## Zr3Sb (I-4), (101) facet, terminated by ZrSb over Zr
r2SCAN meta-GGA results
work function Φ: 3.85 eV

## aluminum oxide chloride (Pca2_1), (010) facet, terminated by Cl over Al, from the bulk band edges
r²SCAN+rVV10 results
E_vac − E_VBM: 8.38 eV

## KCuS (Pnma), S monovacancy (V_S)
HSE06 hybrid DFT results
remark: further charges may be stable
(1+/0) thermodynamic transition level above the valence band edge: 0.49 eV
(1+/0) thermodynamic transition level below the conduction band edge: 2.45 eV

## hafnium(IV) iodide (C2/c), interstitial Li (Li_i)
HSE06 hybrid DFT results
remark: further charges may be stable
(1+/0) thermodynamic transition level above the valence band edge: 2.27 eV
(1+/0) thermodynamic transition level below the conduction band edge: 0.59 eV